Simulation summary

Crystal & Symmetry & Case & Theory & VBM depth below vacuum [eV] \\
\hline
Rb-Na-Tl-Bi compound RbNaTlBi & - & (11-20) film, thickness: approx. 11 Å, indexing: ordered cell & DFT (r2SCAN) & 3.00 \\
gallium aluminum phosphide (GaAl2P3) & P31m, trigonal & (10-10) face, slab thickness = 11.6 Å & DFT (r2SCAN) & 5.90 \\